Calculated properties

According to r²SCAN, CaTiN2(001) [No. 59] has an E_vac − E_VBM of 3.1 eV.